Computed values

RhHfLiGe in F-43m by WC → atomic volume 15 A^3/atom
Al3CoTa2 in R-3m, at 10 GPa by r2SCAN+rVV10 → calculated bandgap energy 0.0 eV